Calculated properties

Ge(110) covered by 1 ML F (one per top Ge atom), etch step (*Ge)GeF3 + Br(g) → *Ge• + GeBrF3(g) (Br• breaking the last Ge-Ge back bond; once the site has reacted with 2 F2), simulation cell with a 1.36 nm² cross-section parallel to the surface; HSE06-D3(BJ)//r2SCAN+rVV10 (remark: this method missed its lab check on barriers; semilocal DFT tends to lower or remove radicals' barriers; without the halogen atom's spin-orbit coupling); transition-state energy relative to the separated reactants: 0.23 eV